Calculated properties

the reaction CF3CO* → CF3* + CO* on Rh(111)
functional: harmonic transition-state theory on optB88-vdW//rev-vdW-DF2
remark: the same calculation in rev-vdW-DF2 missed its lab check on barriers
log10 of the forward rate coefficient in s⁻¹ at 200 °C: -0.9
log10 of the forward rate coefficient in s⁻¹ at 300 °C: 1.6
log10 of the forward rate coefficient in s⁻¹ at 400 °C: 3.4
common logarithm of the rate constant of the back reaction in s⁻¹ per site, at 300 °C and unit coverages: -7.7

the reaction CH3NC(CH3)NC* → CH2NC(CH3)NC* + H* on Ni(111)
functional: harmonic transition-state theory on rev-vdW-DF2
remark: this method missed its lab check on barriers
log10 of the forward rate coefficient in s⁻¹ at 200 °C: 5.8
log10 of the forward rate coefficient in s⁻¹ at 300 °C: 6.9
log10 of the forward rate coefficient in s⁻¹ at 400 °C: 7.8
common logarithm of the rate constant of the back reaction in s⁻¹ per site, at 300 °C and unit coverages: 6.8